First-principles data

Crystal  System  Theory  Remark  Result
In-Ga-Zn oxide (amorphous, 1:3:2 metal atomic ratio)  O atom (bonded to 1 In and 2 Ga; 3.33 Å from the defect) at an O vacancy (charge 0; the missing O was bonded to 2 In, 1 Ga and 1 Zn; nearest metals In at 1.4 Å, Ga at 1.6 Å, In at 2.5 Å, Zn at 2.6 Å and Ga at 3.7 Å)  LAK on r²SCAN geometries  such values missed their lab check; a learned potential made the glass  ¹⁷O QCC (C_Q) 4.11 MHz
unmodified WO3(001) in the monoclinic phase  ordered monolayer of the amine C4H11N (R-NH2 → RNH2*, R = butyl)  BEEF-vdW on rev-vdW-DF2 geometries  this kind of calculation missed its lab check  more stable of the coverages 1.84 and 3.69 by energy per molecule 3.69 molecules/nm²